formula	space group	theory	result
Ca4MgAg	F-43m	DFT (r2SCAN)	principal EFG component V_zz at the Mg site -0.35 ×10²¹ V/m²; electric field gradient asymmetry η at the magnesium nucleus 0.00; magnitude of the Mg quadrupole coupling constant 1.68 MHz; highest nuclear quadrupole resonance frequency of magnesium 0.504 MHz; principal EFG component V_zz at the Ag site 6.04 ×10²¹ V/m²; electric field gradient asymmetry η at the silver nucleus 0.00
Mg2GaNbN4 (magnesium gallium niobium nitride)	#31	DFT (r2SCAN)	electron effective mass along the a axis 0.76 m_0; electron effective mass along [001] 1.4 m_0; conduction-band effective mass along b 2.3 m_0
Li6CrF12	R-3	DFT (r2SCAN)	density of states effective mass for electrons 31 m_0; effective density of states in the conduction band at 300 K 4.4e+21 per cm³; E_CB2 − E_CB1 0.00 eV; hole effective mass m_p* 10 m_0; hole density-of-states effective mass 7.0 m_0; effective DOS N_v (T = 300 K) 4.6e+20 per cm³
Ca2Cu4As3P	#115	DFT (r2SCAN)	wavelength at the reflectance minimum 600 nm; dip reflectivity R_dip 30 %
MnBr2·4H2O	#14	r2SCAN+U+rVV10	density of states effective mass for electrons 0.37 m_0; effective density of states in the conduction band at 300 K 5.8e+18 per cm³; energy difference from the first conduction band to the next with the same spin 0.79 eV; hole density-of-states effective mass 17 m_0; effective DOS N_v (T = 300 K) 1.8e+21 per cm³; splitting between the top valence band and the next same-spin band 0.00 eV
Sr6N3I2Cl	#164	r2SCAN+rVV10	bulk-to-shear modulus ratio 1.62; longitudinal sound velocity 4.44 km s⁻¹; S-wave velocity V_S 2.58 km s⁻¹; mean sound velocity v_m 2.87 km s⁻¹; T_Debye 291 K; minimal lattice thermal conductivity (k_min) 0.62 W/m-K
Au3VTe4 (gold vanadium telluride)	#215	r2SCAN+rVV10	electron effective mass m* 1.90 m_0
intermetallic Zr2Ni	#12	DFT (r2SCAN)	minimum Ni–Ni interatomic distance 2.53 angstrom; closest Zr–Ni contact distance 2.61 angstrom
Sr2MnF6 (strontium manganese fluoride)	#136	hybrid DFT (HSE06)	theoretical minimum direct energy gap 5.17 eV
Bi2OS2	#12	r2SCAN+rVV10	electron effective mass m* 0.32 m_0
intermetallic La12Zn5Sn	#71	DFT (r2SCAN)	mean Bader charge on lanthanum atoms 0.73 e; mean Bader charge on zinc atoms -1.36 e; mean Bader charge on tin atoms -1.97 e
intermetallic MgAu6Zn5	#65	DFT (r2SCAN)	electronic density of states N(E_F) with SO coupling 0.23 per eV per atom
Ba2CuAgAs2 (barium copper silver arsenide)	#187	r2SCAN+rVV10	energy above hull (E_hull) 22 meV per atom; cohesion energy 3.89 eV/atom; ρ_calc 6.31 g cm⁻³
K3Zn2PdF9 (potassium zinc palladium fluoride)	#164	r2SCAN shifted to the HSE06 gap	direct absorption onset at α = 1 μm⁻¹ 3.86 eV; theoretical absorption onset relative to the band gap 0.16 eV; direct absorption onset at α = 10 μm⁻¹ 4.12 eV; linear absorption coefficient (direct transitions, 589 nm) 0.00 per μm; ideal PCE at 0.5 μm absorber thickness (direct transitions only) 0.1 %
Zr5B2Te	#140	DFT (r2SCAN)	resistivity–mean free path product along the worst axis 21.3 ×10⁻¹⁶ Ω m²; transport spin polarisation -7 %
Cs2VCl4F2	#12	r2SCAN+U+rVV10 shifted to the HSE06 gap	long-wavelength index of refraction 1.71; clamped-ion dielectric permittivity ε(∞) 2.93; refractive index at a wavelength of 589 nm 1.75; Δn(λ → ∞) 0.075; double refraction for 589 nm light 0.094; Abbe no. 25